Computed values

According to DD-r2SCAN, Si_C–Mg_Si in 4H-silicon carbide (space group P6_3mc) (on the hexagonal site of Si and the quasi-cubic site of C, net spin 1 μB at charge +1 and 0 μB at charge 0, in a metastable form at charge 0) (remark: it has rearranged away from the named sites; one charge is never the lowest (negative U); such values missed their lab check) has an energy released on relaxing charge state +1 from the equilibrium geometry of charge state 0 to its own of 0.50 eV, a HR factor, q = +1, starting at the q = 0 geometry of 19, an effective harmonic phonon energy of the q = +1 potential energy curve in the +1/0 configuration coordinate diagram of 23 meV, an energy released on relaxing charge state 0 from the equilibrium geometry of charge state +1 to its own of 0.76 eV, a HR factor, q = 0, starting at the q = +1 geometry of 29 and an effective harmonic phonon energy of the q = 0 potential energy curve in the +1/0 configuration coordinate diagram of 24 meV.
According to HISS, Si_i–Zn_Si in diamond cubic silicon (space group Fd-3m) (net spin 0 μB at charge +2 and 1 μB at charge +1) (remark: it has rearranged away from the named sites; such values missed their lab check) has an energy released on relaxing charge state +2 from the equilibrium geometry of charge state +1 to its own of 0.01 eV, a HR factor, q = +2, starting at the q = +1 geometry of 0.33, an effective harmonic phonon energy of the q = +2 potential energy curve in the +2/+1 configuration coordinate diagram of 35 meV, an energy released on relaxing charge state +1 from the equilibrium geometry of charge state +2 to its own of 0.01 eV, a HR factor, q = +1, starting at the q = +2 geometry of 0.32 and an effective harmonic phonon energy of the q = +1 potential energy curve in the +2/+1 configuration coordinate diagram of 35 meV.
According to r2SCAN, Va_O–Al_Ga in beta-gallium oxide (on the O site with 3 Ga neighbours at a mean 1.91 Å and the Ga site with 6 O neighbours at a mean 2.00 Å, net spin 0 μB at charge +2 and 1 μB at charge +1, in a metastable form at charge +2) (remark: one charge is never the lowest (negative U); the pair isn't bound at some charges; such values missed their lab check) has an energy released on relaxing charge state +2 from the equilibrium geometry of charge state +1 to its own of 1.72 eV.
According to DD-r2SCAN, In_Al in sapphire (alumina) (net spin 0 μB at charge 0 and 1 μB at charge -1) (remark: one charge is never the lowest (negative U); from an extrapolated curve; such values missed their lab check) has an energy released on relaxing charge state -1 from the equilibrium geometry of charge state 0 to its own of 1.63 eV and a HR factor, q = -1, starting at the q = 0 geometry of 34.
At the HSE06 level, O_i–O_N in beta-silicon nitride (on the N site with 3 Si neighbours at a mean 1.74 Å, net spin 1 μB at charge -2 and 0 μB at charge -3) (remark: one charge is never the lowest (negative U); such values missed their lab check) shows an energy released on relaxing charge state -2 from the equilibrium geometry of charge state -3 to its own of 1.80 eV and an energy released on relaxing charge state -3 from the equilibrium geometry of charge state -2 to its own of 1.73 eV.
At the r2SCAN level, Pb on Cd's site in zinc-blende CdTe (space group F-43m) (net spin 1 μB at charge +1 and 0 μB at charge 0) (remark: such values missed their lab check) shows an energy released on relaxing charge state +1 from the equilibrium geometry of charge state 0 to its own of 0.17 eV, a HR factor, q = +1, starting at the q = 0 geometry of 14, an effective harmonic phonon energy of the q = +1 potential energy curve in the +1/0 configuration coordinate diagram of 11 meV, an energy released on relaxing charge state 0 from the equilibrium geometry of charge state +1 to its own of 0.19 eV, a HR factor, q = 0, starting at the q = +1 geometry of 15 and an effective harmonic phonon energy of the q = 0 potential energy curve in the +1/0 configuration coordinate diagram of 12 meV.
According to DD-r2SCAN, N_i in cubic diamond (carbon) (net spin 0 μB at charge +1 and 1 μB at charge 0) (remark: such values missed their lab check) has an energy released on relaxing charge state +1 from the equilibrium geometry of charge state 0 to its own of 0.11 eV, a HR factor, q = +1, starting at the q = 0 geometry of 1.3, an effective harmonic phonon energy of the q = +1 potential energy curve in the +1/0 configuration coordinate diagram of 85 meV, an energy released on relaxing charge state 0 from the equilibrium geometry of charge state +1 to its own of 0.13 eV, a HR factor, q = 0, starting at the q = +1 geometry of 1.4 and an effective harmonic phonon energy of the q = 0 potential energy curve in the +1/0 configuration coordinate diagram of 93 meV.
At the r2SCAN level, Sr_Hf in polar orthorhombic hafnium oxide (space group Pca2_1) (net spin 0 μB at charge 0 and 1 μB at charge -1) (remark: one charge is never the lowest (negative U); from an extrapolated curve; such values missed their lab check) shows an energy released on relaxing charge state 0 from the equilibrium geometry of charge state -1 to its own of 1.20 eV, a HR factor, q = 0, starting at the q = -1 geometry of 33, an energy released on relaxing charge state -1 from the equilibrium geometry of charge state 0 to its own of 3.93 eV and a HR factor, q = -1, starting at the q = 0 geometry of 170.
At the HISS level, S on Ge's site next to a vacancy of Ge in diamond-cubic Ge (space group Fd-3m) (net spin 1 μB at charge -1 and 0 μB at charge -2) (remark: such values missed their lab check) shows an energy released on relaxing charge state -1 from the equilibrium geometry of charge state -2 to its own of 0.11 eV, a HR factor, q = -1, starting at the q = -2 geometry of 8.6, an effective harmonic phonon energy of the q = -1 potential energy curve in the -1/-2 configuration coordinate diagram of 13 meV, an energy released on relaxing charge state -2 from the equilibrium geometry of charge state -1 to its own of 0.16 eV, a HR factor, q = -2, starting at the q = -1 geometry of 12 and an effective harmonic phonon energy of the q = -2 potential energy curve in the -1/-2 configuration coordinate diagram of 13 meV.
According to HISS, Tc_Ti in rutile titanium dioxide (space group P4_2/mnm) (net spin 2 μB at charge +1 and 3 μB at charge 0) (remark: depends on the cell's size; such values missed their lab check) has an energy released on relaxing charge state +1 from the equilibrium geometry of charge state 0 to its own of 0.98 eV, a HR factor, q = +1, starting at the q = 0 geometry of 21, an effective harmonic phonon energy of the q = +1 potential energy curve in the +1/0 configuration coordinate diagram of 41 meV, an energy released on relaxing charge state 0 from the equilibrium geometry of charge state +1 to its own of 1.11 eV, a HR factor, q = 0, starting at the q = +1 geometry of 23 and an effective harmonic phonon energy of the q = 0 potential energy curve in the +1/0 configuration coordinate diagram of 41 meV.
At the HISS level, H_i–Sn_Ga in hexagonal gallium nitride (net spin 0 μB at charge +2 and 1 μB at charge +1, in a metastable form at charge +2) (remark: one charge is never the lowest (negative U); the pair isn't bound at some charges; such values missed their lab check) shows an energy released on relaxing charge state +2 from the equilibrium geometry of charge state +1 to its own of 1.62 eV.